Simulation summary

formula  space group  system  functional  result
hexagonal aluminum nitride AlN  P-6m2  pressurized to 3 GPa  vdW-DF-C09  enthalpy difference with respect to wurtzite 731.1 meV/atom
orthorhombic intermetallic MnFe2Ni9  Cmmm  (100) in-plane biaxial strain of -1.5%  DFT (PBE)  electronic DOS in a window of about ±0.4 eV centered on the Fermi energy 0.794 states/eV per atom; spin polarization ratio near the Fermi energy -32.48 %; highest spin moment of any atom 3.141 Bohr magnetons